Computed values

## (001)-oriented Au₂Cu surface in I4/mmm, 22.9 Å slab
HSEsol+SOC results
calculated electronic band gap: 0.00 eV

## BaCo2Ge2 in I4/mmm, (100) surface, 7.9 Å film
r²SCAN results
remark: doubtful: it includes the strain energy of another functional's geometry
surface energy: 1.16 J/m2

## V₅Cr in Cmmm, Mn_V (site 2 of 3), Mn doping level: 20%
PBEsol results
DOS near E_F (about ±0.4 eV): 0.966 states/eV per atom

## W5Mo4, (100) film, about 9 Å thick, with Ta for the outermost W
HSE06 results
calculated electronic band gap: 0.00 eV

## Ti₃NbFe₂ in P4/mmm
PBEsol results
bulk modulus B_0: 181 GPa

## (100)-oriented Nb₂Se surface in C2/m, 20.8 Å slab
r²SCAN results
surface energy: 0.97 J/m2

## (101̄0)-oriented Hf₂Co₃Ge surface in P6₃/mmc, 4.3 Å slab
HSE06 results
calculated electronic band gap: 0.00 eV

## Zn4SSePo2 in I-42m
HSE06 results
m_e*: 0.08 m₀

## (100)-oriented HfMn₂P₂ surface in I4/mmm, 3.8 Å slab
PET-OMat-S (machine-learned potential) results
surface energy: 1.67 J/m2

## ordered MnAlSi₀.₇₅Ge₀.₂₅ in I4mm
optPBE-vdW results
magnetic moment per atom: 0.53 μB per atom

## MgSc₃In₂, (10-10) film, approximately 9 Å thick, {211} in cubic notation, with aluminum replacing the outermost indium
r²SCAN results
DOS near E_F (about ±0.2 eV): 0.983 states/eV per atom

## Sr₄Ni₄Sb₃AsN₂ in P1
WC results
DOS near E_F (about ±0.4 eV): 0.599 states/eV per atom

## RhP3 in Im-3, Fe substituting for Rh, 1 in 8
r²SCAN results
DOS near E_F (about ±0.4 eV): 0.132 states/eV per atom

## Ir in C2/m, Nᵢ⁰, 27-atom supercell, elemental reference states
HSE06 results
remark: doubtful: it includes the strain energy of another functional's geometry
formation energy E_f: 2.90 eV

## IrAl₂ in P6̄2m
PBEsol results
atomic volume: 14.4 Å³/atom

## SrY₂O₄ in Fd3̄m, Ca_Y, 1 of 8 replaced
PBEsol results
substitution energy E_sub: 3.99 eV

## SrIrSi2Ge in Fmm2
PET-MAD-S 1.6 (machine-learned potential) results
atomic volume: 18.9 Å³/atom

## In₂Ga₅P₇ in Cm, Cd_In (site 2 of 2), 1 of 4 replaced
r²SCAN+rVV10 results
remark: doubtful
substitution energy E_sub: 1.07 eV

## Hf₆CuTe₂ in P6̄2m
PBEsol results
formation enthalpy: -0.42 eV per atom

## (101̄0)-oriented IrCo₅ surface in P6̄2m, 7.5 Å slab
PBEsol results
surface energy: 2.87 J/m2

## Ba₃SiO₅ in P4̄3m, Al_Si, 1 of 4 replaced
LDA results
net spin magnetisation per cell: 1 Bohr magnetons
largest on-site spin moment: 0.170 Bohr magnetons

## (112̄0)-oriented Ba₂Rh surface in P3̄m1, 8.8 Å slab
r²SCAN results
surface energy: 0.37 J/m2

## (110)-oriented Zr₆N₅ surface in C2/m, 4.6 Å slab
HISS results
calculated electronic band gap: 0.00 eV

## (010)-oriented MoAs₂ surface in C2/m, 4.9 Å slab
LDA results
remark: doubtful: it includes the strain energy of another functional's geometry
surface energy: 1.79 J/m2

## (110)-oriented Ba₅Mg surface in P4/mmm, 6.1 Å slab
r²SCAN results
mean nearest-neighbour distance: 4.022 Å
slab thickness between the outermost nuclei: 3.194 Å
shortest interatomic distance: 3.582 Å

## NbCo2Cu in Fm-3m, (110) surface, 8.2 Å film
PBEsol results
surface energy: 2.57 J/m2

## In4GaP2As3 in P1, N substituting for P (next to 1 Ga and 3 In), 1 in 6
HSE06 results
remark: doubtful: it includes the strain energy of another functional's geometry
substitution energy E_sub: 1.56 eV

## FeNi₅B₆ in Amm2, Fe_Ni⁰ (site 2 of 3), 36-atom simulation cell
BEEF-vdW results
DOS near E_F (about ±0.4 eV): 0.393 states/eV per atom
spin polarization near the Fermi level: -12.00 %
net spin magnetisation per cell: 4.144 Bohr magnetons
largest on-site spin moment: 1.058 Bohr magnetons

## TaMoS₂Se₂ in P3m1, I_Se (site 1 of 4), 1 of 12 replaced
LDA results
remark: doubtful: it includes the strain energy of another functional's geometry
substitution energy E_sub: 0.86 eV

## PdSe2 in Pa-3, Lu substituting for Pd, 1 in 8
r²SCAN results
lattice parameter a: 6.313 Å
⟨d_NN⟩ (dopant site, 6-fold coordination): 2.811 Å
relative change in volume per atom: 3.742 %

## Co₄Pd in P3̄m1
r²SCAN results
magnetic moment per atom: 1.53 μB per atom

## (100)-oriented YCo₂BGe surface in I4mm, 3.7 Å slab
HSE06 results
calculated electronic band gap: 0.00 eV